In-Zn-O in the amorphous phase (In:Zn at. ratio 5:1), In atom (neighbours O at 2.13, 2.17, 2.19, 2.20 and 2.37 Å; H at 1.91 Å; nearest metal Zn at 2.75 Å; 1.91 Å from the defect) at interstitial H (charge -1; as H on metal; nearest metals In at 1.9 Å, In at 1.9 Å, In at 3.2 Å, In at 3.2 Å and In at 3.5 Å)
functional: r²SCAN
remark: such values missed their lab check, which had only other elements; a learned potential made the glass; usually not the lowest form at this charge; includes a lasting rearrangement of the glass
C_Q(¹¹⁵In): 193 MHz
electric field gradient asymmetry parameter: 0.70